Calculated properties

Crystal, Symmetry, Functional, Result
YSc2Sn, Cmcm, DFT-r2SCAN, 44 component of the elastic stiffness tensor in Voigt notation 47.4 GPa; 55 component of the elastic stiffness tensor in Voigt notation 64.0 GPa; 66 component of the elastic stiffness tensor in Voigt notation 43.8 GPa
monoclinic C10H16O4, P2_1, r²SCAN+rVV10, average electron effective mass 6.00 m0
C12H24N10O8Zn, P-1, r²SCAN+rVV10, 45 component of the elastic stiffness tensor in Voigt notation 3.0 GPa; 46 component of the elastic stiffness tensor in Voigt notation 0.0 GPa; 56 component of the elastic stiffness tensor in Voigt notation 2.2 GPa
orthorhombic N2 Si1 Ti4, Cmcm, DFT-r2SCAN, Si-site Vzz -0.68 ×10²¹ V/m²; electric field gradient asymmetry η at the silicon nucleus 0.82; N-site Vzz -1.26 ×10²¹ V/m²; electric field gradient asymmetry η at the nitrogen nucleus 0.58; magnitude of the N quadrupole coupling constant 0.621 MHz; position of the highest-frequency peak in the nitrogen NQR spectrum 0.556 MHz
hexagonal Er1 Mg2, P6_3/mmc, DFT-r2SCAN, interband ε2 at 3 eV 9.6; interband ε2 at 5 eV 5.0
trigonal Al2 Ba1 Si2 Sr1, P-3m1, DFT-r2SCAN, unscreened plasma frequency 3.52 eV; rms band velocity at the Fermi level 5.43 ×10⁵ m/s; figure of merit ρ0λ 22.0 ×10⁻¹⁶ Ω m²; lowest plasma frequency ωp 2.55 eV; Drude plasma energy (maximum over directions) 3.92 eV; resistivity scaling figure of merit ρλ for the best axis 17.9 ×10⁻¹⁶ Ω m²
orthorhombic Au1 Rb1 Se3 Th1, Cmcm, r²SCAN+rVV10, theoretical minimum direct energy gap 1.97 eV; theoretical band gap in the presence of spin-orbit coupling 1.91 eV
orthorhombic Ag1 S2 Sc4, Cmcm, DFT-r2SCAN, 44 component of the elastic stiffness tensor in Voigt notation 34.2 GPa; 55 component of the elastic stiffness tensor in Voigt notation 49.1 GPa; 66 component of the elastic stiffness tensor in Voigt notation 75.2 GPa